Compound  Case  Functional  Remark  Result
a free-standing (100) film of 8 cation layers cut from tetragonal (P42/nmc) ZrO2  indexed on a 3.6 × 3.6 × 5.2 Å cell, bare  r2SCAN+rVV10  not checked against measurements; the film left that phase as it relaxed, and what it became depends on the search  mean bond length of O bound to 3 cations (at the surface) 2.15 Å; mean Bader charge of O bound to 3 cations (at the surface) -1.32 e
vacuum-separated HfO2 (011) slab containing 8 cation layers and constructed from the monoclinic structure (space group P21/c)  peroxide-type oxygen adsorption on both sides, 3 O per side per 37 Å² cell  r2SCAN+rVV10  not checked against measurements  mean bond length of O bound to 3 cations (at the face with the higher vacuum level) 2.08 Å; mean Bader charge of O bound to 3 cations (at the face with the higher vacuum level) -1.30 e; mean bond length of peroxide O bound to 1 cation (at the face with the higher vacuum level) 2.02 Å; mean Bader charge of peroxide O bound to 1 cation (at the face with the higher vacuum level) -0.53 e; mean bond length of peroxide O bound to 2 cations (at the face with the higher vacuum level) 2.14 Å; mean Bader charge of peroxide O bound to 2 cations (at the face with the higher vacuum level) -0.65 e
vacuum-separated Hf0.5Zr0.5O2 (111) slab containing 5 cation layers and constructed from the monoclinic structure (space group P21/c)  alternating Hf and Zr planes, 3 NH3 adsorbed per 49 Å² cell on each surface  r2SCAN+rVV10  not checked against measurements; sensitive to the arrangement of H  mean bond length of O bound to 3 cations (at the face with the higher vacuum level) 2.13 Å; mean Bader charge of O bound to 3 cations (at the face with the higher vacuum level) -1.32 e; mean bond length of O bound to 4 cations (at the face with the higher vacuum level) 2.20 Å; mean Bader charge of O bound to 4 cations (at the face with the higher vacuum level) -1.35 e; mean bond length of OH bound to 2 cations (at the face with the higher vacuum level) 2.17 Å; mean Bader charge of OH bound to 2 cations (at the face with the higher vacuum level) -0.72 e